Simulation summary

crystal  system  functional  germanium–silicon separation along the bond to the leaving group [Å]  imaginary frequency magnitude [cm-1]  internuclear distance of the nascent Ge–O bond [Å]  ∠(incoming group···central atom–leaving group) [degrees]
the third transition state in the aqueous oxidation of the Ge-Si bond of GeH2(SiH3)-SiH3 (a cluster model of SiGe) by H2O2  6 further explicit waters, etchant at 1 mol/L, multistep oxidation; at this point: Ge-O forms, O-O breaks and H transfer  B3LYP-D4/C-PCM  3.071  52  3.047  33